First-principles data

Compound & Symmetry & Functional & Result \\
\hline
zircon VLuO4(100) & - & r2SCAN & specific surface energy 0.68 J/m2 \\
GaGe2Si15Te2 & No. 164 & r2SCAN+D4 & cell volume per atom 21.8 Å³/atom \\
Mo2LaSbO9 & No. 15 & r2SCAN & cell volume per atom 17.1 Å³/atom \\
Ta2C(10-11) & No. 166 & r2SCAN & workfunction 4.25 eV \\